DFT results

tetragonal MgRh₄Zn₂Al (P4/mmm, tetragonal)
functional: DFT (r2SCAN)
plasma frequency: 6.33 eV
rms Fermi velocity: 7.45 ×10⁵ m/s
resistivity times mean free path: 9.46 ×10⁻¹⁶ Ω m²
lowest plasma frequency: 6.26 eV
highest plasma frequency: 6.37 eV
resistivity times mean free path along best axis: 9.27 ×10⁻¹⁶ Ω m²

monoclinic Y₆ZnSe₃S₂ (C2/m, monoclinic)
functional: DFT (r2SCAN)
plasma frequency: 3.26 eV
rms Fermi velocity: 5.47 ×10⁵ m/s
resistivity times mean free path: 26.0 ×10⁻¹⁶ Ω m²
lowest plasma frequency: 2.93 eV
highest plasma frequency: 3.43 eV
resistivity times mean free path along best axis: 23.2 ×10⁻¹⁶ Ω m²

Ag3Mo2O8 (Cmce)
functional: DFT (r2SCAN)
plasma frequency: 0.49 eV
rms Fermi velocity: 0.98 ×10⁵ m/s
resistivity times mean free path: 234 ×10⁻¹⁶ Ω m²
lowest plasma frequency: 0.22 eV
highest plasma frequency: 0.67 eV
resistivity times mean free path along best axis: 147 ×10⁻¹⁶ Ω m²

trigonal BaNbV₂O₈ (P3̄m1, trigonal)
functional: r2SCAN+U
plasma frequency: 1.44 eV
rms Fermi velocity: 2.94 ×10⁵ m/s
resistivity times mean free path: 71.7 ×10⁻¹⁶ Ω m²
lowest plasma frequency: 0.27 eV
highest plasma frequency: 1.76 eV
resistivity times mean free path along best axis: 48.3 ×10⁻¹⁶ Ω m²

hexagonal La₃Ni₂PdSn₃ (P6̄2m, hexagonal)
functional: DFT (r2SCAN)
plasma frequency: 2.09 eV
rms Fermi velocity: 3.65 ×10⁵ m/s
resistivity times mean free path: 42.6 ×10⁻¹⁶ Ω m²
lowest plasma frequency: 1.66 eV
highest plasma frequency: 2.75 eV
resistivity times mean free path along best axis: 22.5 ×10⁻¹⁶ Ω m²

orthorhombic AuZn₃ (Pmmn, orthorhombic)
functional: DFT (r2SCAN)
plasma frequency: 7.97 eV
rms Fermi velocity: 12.8 ×10⁵ m/s
resistivity times mean free path: 10.4 ×10⁻¹⁶ Ω m²
lowest plasma frequency: 7.47 eV
highest plasma frequency: 8.53 eV
resistivity times mean free path along best axis: 9.76 ×10⁻¹⁶ Ω m²

cubic LiCu₂Ge (Fm3̄m, cubic)
functional: DFT (r2SCAN)
plasma frequency: 7.78 eV
rms Fermi velocity: 11.3 ×10⁵ m/s
resistivity times mean free path: 9.30 ×10⁻¹⁶ Ω m²

orthorhombic Ca₂AuAl (Amm2, orthorhombic)
functional: DFT (r2SCAN)
plasma frequency: 4.75 eV
rms Fermi velocity: 5.67 ×10⁵ m/s
resistivity times mean free path: 13.2 ×10⁻¹⁶ Ω m²
lowest plasma frequency: 3.28 eV
highest plasma frequency: 5.78 eV
resistivity times mean free path along best axis: 9.61 ×10⁻¹⁶ Ω m²